Computed values

compound	space group	method	D_calc [g cm⁻³]	energy relative to competing phases [meV/atom]
LuHO	F-43m	r²SCAN	9.28	-21
monoclinic Co2Cs3O5	Pm	r²SCAN+U	4.80	20